DFT results

With mTASK, we obtain for a Cr substitutional on Ta in Ta₂O₅ (Pmmn, no. 59) (12.5% Cr substitution) a total spin magnetic moment of the cell of 1.011 Bohr magnetons and a largest single-site spin moment (m_max) of 1.531 Bohr magnetons.

With PBEsol, we obtain for a neutral Sb-site vacancy (4-fold site) in InNaK₂Sb₂ (Cmce, no. 64) (supercell of 24 atoms) (remark: doubtful) a total spin magnetic moment of the cell of 0.313 Bohr magnetons and a largest single-site spin moment (m_max) of 0.025 Bohr magnetons.

With LDA, we obtain for a Fe substitutional on Cu in GeCu₂O₄ (C2/c, no. 15) (1/8 substitution) (remark: doubtful: the moment doesn't fit the electron count, so bands are partly filled on this k-mesh) a total spin magnetic moment of the cell of 3.86 Bohr magnetons and a largest single-site spin moment (m_max) of 3.665 Bohr magnetons.

With r2SCAN+D3(BJ), we obtain for a Ca substitutional on Sc in BiScSr₂O₆ (P2₁/c, no. 14) (1/4 substitution) a total spin magnetic moment of the cell of 1 Bohr magnetons and a largest single-site spin moment (m_max) of 0.061 Bohr magnetons.

Calculations on a neutral S-on-Mn antisite in Mn2SCl2 (C2/m) (30-atom cell) with r2SCAN yield a total spin magnetic moment of the cell of 5 Bohr magnetons and a largest single-site spin moment (m_max) of 4.437 Bohr magnetons.

With HSE06, we obtain for a Pt substitutional on Ge in GeSb₂Te₄ (R3m, no. 160) (1/4 substitution) (remark: doubtful) a total spin magnetic moment of the cell of 2 Bohr magnetons and a largest single-site spin moment (m_max) of 0.489 Bohr magnetons.

Calculations on a Si substitutional on Cu in 2H-CuYO₂ (1/8 substitution) with SOGGA yield a total spin magnetic moment of the cell of 0.985 Bohr magnetons and a largest single-site spin moment (m_max) of 0.108 Bohr magnetons.

With r2SCAN, we obtain for neutral Sr on the Hf site in HfSrO₃ (R3̄c, no. 167) (supercell of 40 atoms) a total spin magnetic moment of the cell of 2 Bohr magnetons and a largest single-site spin moment (m_max) of 0.244 Bohr magnetons.

Calculations on a Cr substitutional on Mn in MnSr₂S₂F₂ (P4̄m2, no. 115) (1/4 substitution) with PBEsol yield a total spin magnetic moment of the cell of 1 Bohr magnetons and a largest single-site spin moment (m_max) of 3.802 Bohr magnetons.

Calculations on a Ca substitutional on In in GaInO₃ II (1/6 substitution) with LDA yield a total spin magnetic moment of the cell of 0.983 Bohr magnetons and a largest single-site spin moment (m_max) of 0.047 Bohr magnetons.

With PBEsol, we obtain for a Hf substitutional on vanadium in zircon-type VScO₄ (1/8 substitution) a total spin magnetic moment of the cell of 0.936 Bohr magnetons and a largest single-site spin moment (m_max) of 0.094 Bohr magnetons.

Calculations on a neutral Mg self-interstitial in SnCd₂MgO₄ (Amm2, no. 38) (supercell of 32 atoms) with r2SCAN+D3(BJ) (remark: doubtful) yield a total spin magnetic moment of the cell of 0.224 Bohr magnetons and a largest single-site spin moment (m_max) of 0.017 Bohr magnetons.

With PBEsol, we obtain for Ti substituting for Nb in LiSc2NbO6 (R3) (1 in 4) a total spin magnetic moment of the cell of 1 Bohr magnetons.

Calculations on a neutral Ba self-interstitial in NiBa₃N₂O (P4/mmm, no. 123) (supercell of 28 atoms) with GAM yield a total spin magnetic moment of the cell of 6.001 Bohr magnetons and a largest single-site spin moment (m_max) of 0.875 Bohr magnetons.

Calculations on a Nb substitutional on Si in post-perovskite MgSiO₃ (1/12 substitution) with r2SCAN+rVV10 yield a total spin magnetic moment of the cell of 1 Bohr magnetons and a largest single-site spin moment (m_max) of 0.415 Bohr magnetons.

With r2SCAN+D3(BJ), we obtain for a neutral Mg-site vacancy in SnMgRbCs (Amm2, no. 38) (supercell of 32 atoms) a total spin magnetic moment of the cell of 2 Bohr magnetons and a largest single-site spin moment (m_max) of 0.311 Bohr magnetons.

Calculations on a Ta substitutional on Mg in ringwoodite (Mg₂SiO₄) (1/8 substitution) with PBEsol yield a total spin magnetic moment of the cell of 1 Bohr magnetons.

Calculations on a neutral Te-site vacancy in ordered BaSe₀.₅Te₀.₅ (P4/mmm, no. 123) (supercell of 32 atoms) with r2SCAN+rVV10 (remark: doubtful) yield a total spin magnetic moment of the cell of 0.222 Bohr magnetons and a largest single-site spin moment (m_max) of 0.006 Bohr magnetons.

With r2SCAN, we obtain for a neutral In vacancy (site 3 of 6) in a sheet of In6Ga2TeSe7 (32-atom cell) (remark: doubtful) a total spin magnetic moment of the cell of 0.333 Bohr magnetons and a largest single-site spin moment (m_max) of 0.059 Bohr magnetons.

Calculations on a Pb substitutional on Cr in beta-CrAsO₄ (1/8 substitution) with OFR2 yield a total spin magnetic moment of the cell of 20 Bohr magnetons and a largest single-site spin moment (m_max) of 2.824 Bohr magnetons.

Calculations on a vanadium substitutional on S in monazite-type CaSO₄ (P2₁/c, no. 14) (1/4 substitution) with r2SCAN yield a total spin magnetic moment of the cell of 1 Bohr magnetons and a largest single-site spin moment (m_max) of 0.639 Bohr magnetons.

With r2SCAN+rVV10, we obtain for a neutral F-site vacancy (site 1 of 3) in InMgF₅ (C2/c, no. 15) (supercell of 28 atoms) a total spin magnetic moment of the cell of 1 Bohr magnetons.

With r2SCAN, we obtain for a neutral P-site vacancy (site 2 of 3) in Ga₆P₃As₂Sb (Pm, no. 6) (supercell of 24 atoms) (remark: doubtful) a total spin magnetic moment of the cell of 0.333 Bohr magnetons and a largest single-site spin moment (m_max) of 0.030 Bohr magnetons.

With r2SCAN, we obtain for a Pt substitutional on Al (site 2 of 2) in Al₂CaO₄ (P2₁/m, no. 11) (12.5% Pt substitution) a total spin magnetic moment of the cell of 1 Bohr magnetons and a largest single-site spin moment (m_max) of 0.545 Bohr magnetons.

Calculations on a Si substitutional on Ga (site 3 of 8) in ordered GaTe₀.₅Se₀.₃₇₅S₀.₁₂₅ (P1, no. 1) (1/16 substitution) with r2SCAN+D3(BJ) (remark: doubtful) yield a total spin magnetic moment of the cell of 0.333 Bohr magnetons and a largest single-site spin moment (m_max) of 0.045 Bohr magnetons.

With r2SCAN, we obtain for a Mo substitutional on Mg in Cu₂MgSiS₄ (Pmn2₁, no. 31) (1/4 substitution) a total spin magnetic moment of the cell of 2 Bohr magnetons and a largest single-site spin moment (m_max) of 1.289 Bohr magnetons.

With DD-RSH-CAM, we obtain for Cl substituting for O (site 1 of 3) in Sr2MgMoO6 (P-1) (1 in 24) (remark: doubtful) a total spin magnetic moment of the cell of 1 Bohr magnetons.

With PBEsol, we obtain for an In substitutional on Zr in Ruddlesden-Popper ZrBa₂O₄ (1/5 substitution) (remark: doubtful: the moment doesn't fit the electron count, so bands are partly filled on this k-mesh) a total spin magnetic moment of the cell of 0.802 Bohr magnetons and a largest single-site spin moment (m_max) of 0.084 Bohr magnetons.

Calculations on a neutral Cr-site vacancy in CrW₂Se₄Te₂ (P3m1, no. 156) (supercell of 36 atoms) with rVV10 (remark: doubtful: the moment doesn't fit the electron count, so bands are partly filled on this k-mesh) yield a total spin magnetic moment of the cell of 5 Bohr magnetons and a largest single-site spin moment (m_max) of 1.789 Bohr magnetons.

Calculations on a B substitutional on Zn (site 2 of 4) in ordered Hg₀.₂Zn₀.₈Te (Cm, no. 8) (1/12 substitution) with HSE06 (remark: doubtful: a missing or small moment may come from starting with too little spin, or none) yield a total spin magnetic moment of the cell of 0.000 Bohr magnetons and a largest single-site spin moment (m_max) of 0.000 Bohr magnetons.

Calculations on a neutral Ge-site vacancy in In₂CdGeN₄ (I4̄2m, no. 121) (supercell of 32 atoms) with TASK yield a total spin magnetic moment of the cell of 4 Bohr magnetons and a largest single-site spin moment (m_max) of 0.691 Bohr magnetons.

With r2SCAN, we obtain for a neutral Y vacancy in YWN3 (R3c) (40-atom cell) a total spin magnetic moment of the cell of 3 Bohr magnetons and a largest single-site spin moment (m_max) of 0.418 Bohr magnetons.